{"compound": "KAgC2N2", "space_group": "R-3m", "method": "r2SCAN", "hole eff. mass (directional harmonic avg.) [mₑ]": 2.714, "median ħω of optical transitions [eV]": 8.954}
{"compound": "BeOsSi", "space_group": "I4mm", "method": "r2SCAN", "hole eff. mass (directional harmonic avg.) [mₑ]": 0.298}